{"compound": "additional F atom in a-Ta2N", "system": "in one cell, at the highest saddle of the easiest endless path, with nearby atoms Ta 2.00, Ta 2.18, N 2.23, Ta 2.39, Ta 2.43 Å away, without zero-point energy", "method": "PBEsol on rescaled r2SCAN geometries", "remark": "not checked against measurements; for H in metallic glasses such barriers are mostly above the measured ones; a learned potential made the glass", "activation energy of permeation (per atom, from F2 gas) [eV]": -0.75, "activation energy of diffusion [eV]": 2.44}
{"compound": "additional O atom in a-Ta50C25N25", "system": "in one cell, at the highest saddle of the easiest endless path, with nearby atoms Ta 2.04, Ta 2.08, Ta 2.09 Å away, without zero-point energy", "method": "PBEsol on rescaled r2SCAN geometries", "remark": "not checked against measurements; for H in metallic glasses such barriers are mostly above the measured ones; a learned potential made the glass", "activation energy of permeation (per atom, from triplet O2 gas) [eV]": -1.22, "activation energy of diffusion [eV]": 2.49}
{"compound": "additional H atom in a-TiSi", "system": "in one cell, at the highest saddle of the easiest endless path, with nearby atoms Si 1.72, Ti 1.78, Ti 1.80 Å away, without zero-point energy", "method": "DFT-r2SCAN", "remark": "not checked against measurements; for H in metallic glasses such barriers are mostly above the measured ones; a learned potential made the glass", "activation energy of permeation (per atom, from H2 gas) [eV]": 0.68, "activation energy of diffusion [eV]": 1.21}
{"compound": "additional H atom in a-WSi2", "system": "in one cell, at the highest saddle of the easiest endless path, with nearby atoms Si 1.74, W 1.81, W 2.24 Å away, without zero-point energy", "method": "RPBE on rescaled r2SCAN geometries", "remark": "not checked against measurements; for H in metallic glasses such barriers are mostly above the measured ones; a learned potential made the glass", "activation energy of permeation (per atom, from H2 gas) [eV]": 1.17, "activation energy of diffusion [eV]": 1.04}